Simulation summary

LiRh2Ga in Fm-3m, on the lattice of LiRh2Al | PBEsol+SOC | N(E) within ~0.2 eV of EF: 0.763 states/eV per atom | mean magnitude of the group velocity on the Fermi surface: 4.960 10⁵ m/s